formula	symmetry	case	method	result
(001)-oriented Ba$_2$Ca$_2$Ni$_3$C$_5$ surface	C2/m	top layer Ba, then C	r²SCAN	outer atoms move out from slab middle (Ba) -0.06 Å
(21$\bar{3}$0)-oriented wurtzite copper hydride surface	-	top layer CuH, then CuH	r²SCAN	outer atoms move out from slab middle (Cu) -0.40 Å; outer atoms move out from slab middle (H) 0.17 Å